The complex formed by magnesium-site gallium and magnesium-site lithium in B1 MgO (charge +1, spin 1/2, about Cs symmetry, nucleus: Li with 6 O at 1.96 to 2.31 Å, part of the defect, 2.31 Å from the atom with the most spin) was studied in hybrid DFT (HSE06) (remark: HSE06, which gave the structure, may spread the hole too far), where its ⁷Li A-tensor eigenvalue with the smallest absolute value equals -1.69 MHz, its intermediate-magnitude principal component of the ⁷Li HFC tensor equals -7.45 MHz and its ⁷Li principal hyperfine coupling constant of largest magnitude equals -7.47 MHz.
Within hybrid DFT (HSE06), the complex formed by zinc-site silver and lithium in an interstitial position in wurtzite ZnO in P63mc, No. 186 (charge +1, spin 1/2, about Cs symmetry, nucleus: Li with 3 O at 1.83 to 1.95 Å, 5 Zn at 2.42 to 2.59 Å and 1 Ag at 2.60 Å, part of the defect, 2.6 Å from the atom with the most spin) is found to have a ⁷Li A-tensor eigenvalue with the smallest absolute value of -0.47 MHz, an intermediate-magnitude principal component of the ⁷Li HFC tensor of -1.65 MHz and a ⁷Li principal hyperfine coupling constant of largest magnitude of -3.17 MHz.